Computed values

Crystal; Symmetry; Case; Functional; Remark; Phonon-limited resistivity at 300 K [μΩ cm]
Ga2NP; P3m1; -1.2% biaxial strain in the (10-10) plane; PBEsol; doubtful; 47.1
TiNbPd4; Pmmm; -; PBEsol; -; 17.0